Computed values

r²SCAN gives an O atom (bonded to 3 In; 2.80 Å from the defect) at an O vacancy holding one H (charge +1; as H on metal; the missing O was bonded to 2 In and 2 Zn; nearest metals Zn at 2.2 Å, Zn at 2.3 Å, In at 2.3 Å, In at 2.6 Å and In at 3.0 Å) in a-InZnO (In:Zn = 2:1) (remark: not checked against measurements; a learned potential made the glass; without the cell's charged background, about 0.2 eV higher per unit of positive charge; with the core hole its sign may differ) an initial-state oxygen 1s core-electron binding energy minus its mean value in the film without defects of -0.04 eV and a defect-induced initial-state shift in the O 1s binding energy of the same atom of 0.19 eV. r²SCAN gives an O atom (bonded to 3 Ga; 2.39 Å from the defect) at interstitial H (charge +1; as a hydroxyl; nearest metals Ga at 2.3 Å, Ga at 2.4 Å, Ga at 2.7 Å, Ga at 2.9 Å and Ga at 3.1 Å) in a-GaZnO (Ga:Zn = 5:1) (remark: not checked against measurements; a learned potential made the glass; without the cell's charged background, about 0.2 eV higher per unit of positive charge; with the core hole its sign may differ) an initial-state oxygen 1s core-electron binding energy minus its mean value in the film without defects of 0.16 eV and a defect-induced initial-state shift in the O 1s binding energy of the same atom of -0.11 eV. r²SCAN gives an O atom (bonded to 1 In and 2 Ga; 3.13 Å from the defect) at an O vacancy (charge 0; the missing O was bonded to 1 In and 2 Ga; nearest metals In at 1.5 Å, Ga at 1.8 Å, Ga at 2.5 Å, Ga at 3.0 Å and Ga at 3.6 Å) in a-InGaO (In:Ga = 1:1) (remark: not checked against measurements; a learned potential made the glass; with the core hole its sign may differ) an initial-state oxygen 1s core-electron binding energy minus its mean value in the film without defects of 0.69 eV and a defect-induced initial-state shift in the O 1s binding energy of the same atom of 0.25 eV. r²SCAN predicts that an O atom (neighbours Zn at 2.00 Å (which has 4 O), Zn at 2.05 Å (4 O), In at 2.20 Å (6 O), In at 2.22 Å (5 O)) in a-InZnO (In:Zn = 1:2) (defect-free, quenched sample 7) (remark: not checked against measurements; a learned potential made the glass) has an initial-state oxygen 1s core-electron binding energy minus its mean value in the film without defects of -0.20 eV. r²SCAN predicts that an O atom (bonded to 2 Ga and 1 Zn; to 2 Ga without the defect; 3.61 Å from the defect) at an O vacancy (charge 0; the missing O was bonded to 2 Ga and 1 Zn; nearest metals Ga at 1.5 Å, Ga at 1.6 Å, Zn at 3.3 Å, Ga at 3.3 Å and Ga at 3.5 Å) in a-GaZnO (Ga:Zn = 2:1) (remark: not checked against measurements; a learned potential made the glass; with the core hole its sign may differ) has an initial-state oxygen 1s core-electron binding energy minus its mean value in the film without defects of 0.01 eV and a defect-induced initial-state shift in the O 1s binding energy of the same atom of 0.32 eV. r²SCAN gives an O atom (neighbours Ga at 1.85 Å (which has 4 O), Ga at 1.87 Å (3 O), Ga at 1.92 Å (4 O); 2.62 Å from the defect) at an O vacancy holding two H (charge 0; as two H on metals; the missing O was bonded to 3 Ga; nearest metals Ga at 1.9 Å, Ga at 2.0 Å, Ga at 2.1 Å, Ga at 3.7 Å and Ga at 3.9 Å) in a-InGaO (In:Ga = 1:5) (remark: not checked against measurements; a learned potential made the glass; with the core hole its sign may differ) an initial-state oxygen 1s core-electron binding energy minus its mean value in the film without defects of 0.46 eV and a defect-induced initial-state shift in the O 1s binding energy of the same atom of -0.21 eV. r²SCAN predicts that an O atom (bonded to 3 Ga; 3.98 Å from the defect) at interstitial H (charge -1; as H on metal; nearest metals Ga at 1.5 Å, Ga at 2.4 Å, Ga at 3.1 Å, Ga at 3.2 Å and Ga at 3.3 Å) in amorphous form of Ga2O3 (remark: not checked against measurements; a learned potential made the glass; usually not the lowest form at this charge; without the cell's charged background, about 0.2 eV higher per unit of positive charge; with the core hole its sign may differ) has an initial-state oxygen 1s core-electron binding energy minus its mean value in the film without defects of -0.29 eV and a defect-induced initial-state shift in the O 1s binding energy of the same atom of -0.03 eV. r²SCAN predicts that an O atom (bonded to 1 Ga and 2 Zn; 3.58 Å from the defect) at interstitial H (charge +1; as a hydroxyl; nearest metals Zn at 2.4 Å, Ga at 2.4 Å, Zn at 2.5 Å, Zn at 2.7 Å and Ga at 2.9 Å) in amorphous Ga-Zn oxide (Ga:Zn = 1:2) (remark: not checked against measurements; a learned potential made the glass; without the cell's charged background, about 0.2 eV higher per unit of positive charge; with the core hole its sign may differ) has an initial-state oxygen 1s core-electron binding energy minus its mean value in the film without defects of -0.40 eV and a defect-induced initial-state shift in the O 1s binding energy of the same atom of 0.07 eV.